DFT results

compound; system; functional; remark; result
the gas-phase dissociation ZnMe(SH)⁺ → Zn(SH)⁺ + CH3; -; ωB97M-V//ωB97X-D3(BJ); not checked against measurements; reaction energy for dissociation at 0 K 1.94 eV
Ir(NH2) + F channel of gas-phase IrF(NH2) dissociation; -; r2SCAN-D4//ωB97X-D3(BJ); "not checked against measurements; a ground state's spin is unsure"; dissociation energy at 0 K 4.92 eV
hydroxylated α-Al2O3(0001) surface (15.3 bridging OH nm⁻²); "reaction Ru(dmbd)(CO)3 → Ru(dmbd)(CO)2* + CO (neutral ligand's displacement; dmbd = 2,3-dimethylbutadiene), surface cell area 1.37 nm²"; r2SCAN+rVV10; -; "Bader charge of the reacting O atom at the transition state -1.50 e; Bader charge of the reacting Ru atom at the transition state 0.73 e; Bader charge of the reacting C atom at the transition state 1.19 e"
the fourth transition state in the aqueous cleavage of the Si-O bond of SiF3-OAs(OH)2 (a cluster model of arsenic-doped oxide) by HF2⁻; "3 further explicit waters, etchant at 1 mol/L, associative path; at this point: Si-F forms and H transfer"; B3LYP-D4/C-PCM; -; "Si–O(leaving group) distance 1.687 Å; imaginary frequency (absolute value) 66 cm^-1; internuclear distance of the nascent Si–F bond 2.561 Å; angle between the forming bond and the leaving-group bond 81 degrees"
amorphous InGaZnO4 of low density (5.53 g/cm³); "Ga atom (neighbours O at 1.81, 1.85, 1.85 and 1.93 Å; nearest metal Zn at 2.88 Å; 6.28 Å from the defect) at an O vacancy holding one H (charge 0; as H on metal; the missing O was bonded to 1 In, 1 Ga and 1 Zn; nearest metals Zn at 1.8 Å, In at 2.4 Å, Ga at 2.8 Å, In at 3.2 Å and Zn at 3.4 Å)"; LAK on r2SCAN geometries; "not checked against measurements; a learned potential made the glass; it may ionize in a larger cell; the isotropic part lacks core polarization; this form is never the stable one in HSE06"; "isotropic hyperfine parameter for ⁶⁹Ga 58.9 MHz; ⁶⁹Ga hyperfine tensor eigenvalue closest to zero 57.2 MHz; ⁶⁹Ga hyperfine principal value (intermediate in magnitude) 57.4 MHz; largest-magnitude principal value of the ⁶⁹Ga hyperfine tensor 62.1 MHz"
gas-phase dissociative ionization e⁻ + AlH3(py) → AlH2(py)⁺ + H + 2 e⁻; py: pyridine; B2GP-PLYP-D3(BJ)//ωB97X-D3(BJ); not checked against measurements; 0 K thermochemical limit for the reaction 8.49 eV
amorphous In-Ga-Zn oxide (In:Ga:Zn = 10:1:1); "In atom (bonded to 5 O; to 6 O without the defect; 3.15 Å from the defect) at interstitial H (charge -1; as H on metal; nearest metals In at 1.8 Å, In at 2.1 Å, In at 2.9 Å, In at 2.9 Å and In at 3.2 Å)"; DFT (r2SCAN); "not checked against measurements; a learned potential made the glass; usually not the lowest form at this charge; without the cell's charged background, about 0.2 eV higher per unit of positive charge; with the core hole its sign may differ"; "In 1s XPS binding energy shift (initial-state approximation) referenced to the mean of all In sites in the defect-free film 0.15 eV; initial-state indium 1s core-electron binding energy minus that of the same atom without the defect 0.37 eV"
elementary step RuO(CH2CHCHCH2)* + * → Ru(CH2CHCHCH2)* + O* on Ru(10-15); -; harmonic transition-state theory on optB88-vdW//rev-vdW-DF2; the same calculation in rev-vdW-DF2 missed its lab check on barriers; log10 of the reverse rate constant in s⁻¹ at 300 °C, per site at unit coverages 6.1
the CsCl-type RuSi(110) / 7 atomic planes of N-terminated rock-salt TiN(111) / CsCl-type RuSi(110) junction; listed from the bottom up, matched at 7:11:7 surface cells, strained by up to 2.6%, each crystal's close-packed rows turned from the last one's by 17° then 17°; DFT (r2SCAN); an idealized interface; "out-of-plane separation Δz between the adjoining surfaces of TiN and the lower RuSi 1.79 Å; minimum Si-N distance at the interface between the lower RuSi and the TiN 1.73 Å; minimum Si-Ti distance at the interface between the lower RuSi and the TiN 2.97 Å; minimum Ru-N distance at the interface between the lower RuSi and the TiN 2.07 Å; minimum Ru-Ti distance at the interface between the lower RuSi and the TiN 2.83 Å"
hydrogen segregated at the Mo(110)∥N-terminated wz-AlN(000-1) coincidence interface; solute at an Mo site, 1.9 Å from the interface plane, 0.84 nm² of interface per solute atom, matching 6:5 surface unit cells, rotated 19.5°, AlN at 1.4% and -0.6% strain; DFT (r2SCAN); "not checked against measurements; an idealized interface, with no sites tried inside the AlN; the solute relaxes over 1 Å off that site"; energy change on moving the solute from an interstitial site in bulk Mo to the segregation site -0.26 eV
a-InGaZnO (In:Ga:Zn = 1:1:2); Ga atom (bonded to 4 O at 1.82 to 1.88 Å), quenched structure 6, no defects; DFT (r2SCAN); "such values missed their lab check; a learned potential made the glass"; "⁷¹Ga quadrupole coupling constant (C_Q) -13.1 MHz; electric-field-gradient (EFG) asymmetry η 0.42"
free pair of neutral neon and magnesium atoms; energetically most favorable electronic state identified; scalar-relativistic r2SCAN; -; "highest occupied molecular orbital (HOMO) energy at r = 0.35 Å -5.96 eV; highest occupied molecular orbital (HOMO) energy at r = 0.4 Å -5.84 eV; highest occupied molecular orbital (HOMO) energy at r = 0.45 Å -5.68 eV; highest occupied molecular orbital (HOMO) energy at r = 0.5 Å -5.27 eV; highest occupied molecular orbital (HOMO) energy at r = 0.6 Å -4.65 eV; highest occupied molecular orbital (HOMO) energy at r = 0.7 Å -4.00 eV"
aqueous cleavage of the Al-O bond of Al(OH)2(H2O)-OSi(OH)3 (a cluster model of a silicate of Al) by HF2⁻ with NH4⁺; reactants plus 3 explicit H2O, preformed etchant complex conc. 1 M, incoming group attaches to the metal first; ωB97M-V/SMD//B3LYP-D4; "this method missed its lab check; includes the metal's uptake of water; the metal may hold too few waters; forms with a further bridge, which can be much lower, were left out"; "free energy of the pre-reaction complex with respect to the isolated reactants at 25 °C -15.2 kJ mol⁻¹; relative Gibbs energy of TS1 (Al-F bond forming and H transfer, 25 °C, separated reactants taken as zero) 4.6 kJ mol⁻¹; ΔG of the first intermediate (bond unbroken, new non-aqua ligand on the metal) vs. separated reactants at 25 °C -47.4 kJ mol⁻¹; Gibbs energy of the Al–F bond-forming transition state (TS2) at 25 °C measured from the reactants at infinite separation -25.3 kJ mol⁻¹; Gibbs free energy of the second intermediate (bond intact, new non-water ligand on the metal) relative to the separated reactants at 25 °C -84.7 kJ mol⁻¹; TS3 free energy referenced to the free reactants (H transfer, 25 °C) -27.1 kJ mol⁻¹"
Re interstitial in a-Ta2N; largest-void insertion with ionic relaxation, mean of the per-site values; PBEsol on r2SCAN geometries; "the same calculation in r2SCAN missed its lab check; a learned potential made the glass; a lower path may be missing; single hops understate the barrier to diffusion"; "minimum single-hop barrier 1.98 eV; E_sol(TS) of the lowest-barrier hop, ref. bulk Re 2.38 eV"
a-InGaZnO (In:Ga:Zn = 1:3:2); "Ga atom (neighbours O at 1.81, 1.86 and 1.87 Å; H at 1.69 Å; nearest metal Ga at 2.84 Å; 1.69 Å from the defect) at an O vacancy holding one H (charge 0; as H on metal; the missing O was bonded to 2 Ga and 1 Zn; nearest metals Ga at 1.7 Å, Ga at 1.8 Å, Zn at 2.0 Å, Ga at 3.5 Å and Zn at 3.6 Å)"; HSE06 on r2SCAN geometries; "not checked against measurements; a learned potential made the glass; this method's Ga and In couplings were 30 to 70% too small in two measured radicals; the isotropic part lacks core polarization; this form is never the stable one in HSE06"; "isotropic hyperfine parameter for ⁶⁹Ga -87.0 MHz; ⁶⁹Ga hyperfine tensor eigenvalue closest to zero -65.0 MHz; ⁶⁹Ga hyperfine principal value (intermediate in magnitude) -95.0 MHz; largest-magnitude principal value of the ⁶⁹Ga hyperfine tensor -100 MHz"
OH adsorbed on H-terminated Si(111), with one H on each top Si atom; intact molecule, surface coverage 0.87 nm^-2; rev-vdW-DF2//r2SCAN+rVV10; "not checked against measurements; a bond of the surface opens"; ΔE_ads (negative means binding) -2.23 eV